Calculated properties

compound	space group	functional	result
ordered MoS0.5SeTe0.5	No. 156	r2SCAN+rVV10	density ρ 6.680 g/cm^3; ⟨dNN⟩ 2.532 angstrom; a 3.336 angstrom; lattice parameter c 13.14 angstrom; average nearest-neighbor distance at the 6-coordinate Mo site 2.563 angstrom
Ba2MnO2Sb2Zn2	No. 139	r2SCAN	density ρ 6.308 g/cm^3; ⟨dNN⟩ 2.549 angstrom; a 4.348 angstrom; average nearest-neighbor distance at the 4-coordinate Sb site 2.716 angstrom